chalcopyrite MgSiN2 (I-42d) by r2SCAN => electronic permittivity 4.15, lowest optical vibration at Γ 303 cm⁻¹, highest vibration at Γ, with the longitudinal shift 1016 cm⁻¹
BaNbF7 (No. 11) by HSE06 => calculated band gap 6.95 eV
Sn4GeSi3 (No. 215), temperature: 300 by HSE06 => lattice thermal conductivity along c at 300 K by the Boltzmann equation in HSE06 69.32 W/(m K)
NaAg5Si3O9 (No. 14), temperature: 300 by r2SCAN => share of the heat-carrying phonons' scattering that is by four-phonon collisions at 300 K by the Boltzmann equation in r2SCAN 19.8 %, free path beyond which half of the heat is carried at 300 K by the Boltzmann equation in r2SCAN 0.8 nm
(20-21)-oriented Mn3Co3Ge2As surface (No. 189) by r2SCAN => surface energy 1.37 J/m2
HgSbP (No. 156) by HSE06, intrinsic part, bands filled at 300 K => spin Hall conductivity in HSE06 339 ħ/e S/cm, spin Hall conductivity in HSE06 with the spin along its own flow 170 ħ/e S/cm
Cr2MoCN2 (P63/mmc) by HSE06 => calculated band gap 0.43 eV
HfZrN2 (No. 166), wavelength: 633, thickness: 10 by r2SCAN => least plasma energy over polarisations 2.61 eV, ratio of the second-greatest to the greatest of the three principal plasma energies 1, reflectance at 633 nm 64 %, plasmonic quality −ε1/ε2 at 633 nm 0.17, lightness L* 85, redness a* -4